Q: What does Meep, on r2SCAN+U with the gap of HSE06 give for orthorhombic NiO6Pd3 in Pbam (gap: HSE06, wavelength: 337, period: 93, width: 28, height: 138)?
A: The WGP ER (λ = 337 nm) is 33.0 dB and the optical transmission through the wire-grid polarizer (WGP) at 337 nm is 63 %.